crystal & space group & method & remark & energy of mixing from CsGeCl3 and CsPbCl3 in the R3m structure [meV/atom] \\
\hline
PbCs2GeCl6 & Fm-3m, no. 225 & DFT-r2SCAN & doubtful: it includes the strain energy of another functional's geometry & 12.83 \\